| crystal | space group | system | theory | remark | result |
|---|---|---|---|---|---|
| InAl₄P₅ | I4̄m2 | - | PBEsol | - | calculated widest gap near the Fermi level 1.397 eV; calculated gap between filled and empty levels 1.397 eV |
| Zr₃Ti₃Ge₂P | P6̄2m | tungsten substituting for titanium (W_Ti), 1 out of 9 | HSE06 | doubtful: it includes the strain energy of another functional's geometry | substitution energy 1.41 eV |
| Bi₃SbS₆ | Cmc2₁ | - | r2SCAN | doubtful | mean electron mass 0.58 m_e |
| NbW3Mo2 | P4/mmm | (110) surface, 8.9 Å film | PET-OMat-S (machine-learned potential) | - | surface energy 2.92 J/m2 |
| Mn₃Se₄Te₂ | P3m1 | - | PBEsol+DMFT | - | largest lasting moment of a d shell in the paramagnet 3.277 μB; largest instantaneous moment of a d shell 3.494 μB |
| PdGeSe | Pca2₁ | - | PET-OMat-S (machine-learned potential) | - | energy of formation -0.41 eV/atom |
| wurtzite gallium(III) phosphide | - | cobalt substituting for gallium (Co_Ga), 1 out of 18 | PBEsol+SOC | - | net spin moment of the cell 1.999 μB; largest spin moment on one atom 1.447 μB; largest orbital moment on one atom, in size 0.107 μB |
| sodium peroxide (NaO) | P6₃/mmc | nitrogen substituting for oxygen (N_O), 1 out of 16 | optB88-vdW | doubtful: it includes the strain energy of another functional's geometry | substitution energy 3.51 eV |